{"compound": "ZrCl₄", "space_group": "Pca2₁", "method": "r2SCAN with spin-orbit coupling, ΔSCF scaled to measurement", "A-band (¹S_0 → ³P_1) absorption energy E_A of trivalent bismuth [eV]": 3.54}